Computed values

formula & symmetry & method & result \\
\hline
Co$_{2}$SiWO$_{7}$ & No. 8 & PBEsol & density 5.589 g/cm³; mean distance to the nearest neighbour 1.763 Å; lattice constant a 6.297 Å; lattice constant b 8.490 Å; lattice constant c 5.010 Å; β of the conventional cell 101.4 ° \\
PtCuAl$_{4}$ & No. 123 & PBEsol & density 6.084 g/cm³; mean distance to the nearest neighbour 2.523 Å; lattice constant a 4.195 Å; lattice constant c 5.685 Å; mean distance from the Pt site to its 10 nearest neighbours 2.609 Å \\
Zn$_{2}$SeTe & No. 115 & PBE & density 5.322 g/cm³; mean distance to the nearest neighbour 2.548 Å; lattice constant a 4.212 Å; lattice constant c 5.932 Å; shortest distance from Zn to another atom 2.518 Å \\
BaAl$_{2}$HfO$_{6}$ & No. 155 & PBE & density 6.912 g/cm³; mean distance to the nearest neighbour 2.016 Å; lattice constant a 5.401 Å; lattice constant c 13.29 Å; mean distance from the Ba site to its 3 nearest neighbours 2.513 Å \\